Simulation summary

clean InN(10-10), reaction H2O(g) → OH* + H* (dissociative adsorption; OH goes to the In atom and H to the N atom) at two top atoms that face each other across a trough (bare In and bare N), 1.61 nm² cell
functional: r2SCAN+rVV10
O–In distance for the bond formed in the reaction, in the product: 2.05 Å
H–N distance for the bond formed in the reaction, in the product: 1.03 Å